crystal & system & functional & remark & Si 2p core-level shift (CLS) referenced to the same atom in the defect-free cell [eV] \\
\hline
nitrided SiO2 on Si(001) & Si atom (bonded to 1 F at 1.62 Å, 1 N at 1.74 Å and 2 Si at 2.33 to 2.36 Å; bonded to the added F; 1.3 Å into the Si from the interface) at a regular Si-Si bond with added F (charge -1; 1.2 Å into the Si from the interface) in a stack & r²SCAN ΔSCF on HSE06 geometries & atoms' shifts narrowly missed their lab check; one small model of the interface; atoms move off their sites; the frozen core made Si's shifts 12% too large in test molecules & 0.54 \\